Calculated properties

## am-InGaZnO4, O atom (of a hydroxyl; neighbours Ga at 1.92 Å (which has 4 O), In at 2.21 Å (6 O), Zn at 2.29 Å (5 O); H at 0.982 Å; 0.98 Å from the defect) at interstitial H (charge +1; as a hydroxyl; nearest metals Zn at 2.2 Å, Ga at 2.3 Å, In at 2.4 Å, In at 2.6 Å and Zn at 2.7 Å), 1 eV broadening, energy scale calibrated to ZnO's measured peak
r²SCAN with a full core hole results
remark: not checked against measurements; a learned potential made the glass
O K-edge absorption cross section at the 1st of 2 peaks: 1.34 Mb
cross section at the 2nd of 2 maxima in the O K-edge NEXAFS: 0.95 Mb